Calculated properties

Calculations on the gas-phase reaction IrCp(CO)(NCMe) → IrCp(CO) + MeCN (NCMe: acetonitrile) with ωB97M-V//PBE0-D3(BJ) (remark: not checked against measurements; a ground state's spin is unsure) yield a G(products) − G(reactants) at 700 K and 1 bar of 31 kJ mol⁻¹.
Calculations on the gas-phase reaction AlMeCl2(py) → AlMeCl2 + pyridine (py: pyridine) with ωB97M-V//PBE0-D3(BJ) (remark: this method missed its lab check) yield a G(products) − G(reactants) at 700 K and 1 bar of 21 kJ mol⁻¹.
With ωB97M-V//PBE0-D3(BJ), we obtain for the gas-phase reaction [AlMe2(SMe)]2 → 2 AlMe2(SMe) (remark: not checked against measurements) a G(products) − G(reactants) at 700 K and 1 bar of 24 kJ mol⁻¹.
With ωB97M-V//PBE0-D3(BJ), we obtain for the gas-phase reaction TaF5(NMe3) → TaF5 + NMe3 (remark: not checked against measurements) a G(products) − G(reactants) at 700 K and 1 bar of 27 kJ mol⁻¹.